First-principles data

Formula; Space group; Method; Volume [Å³/atom]
Al2PAs; Cm; PET-OMAD-S (machine-learned potential); 21.6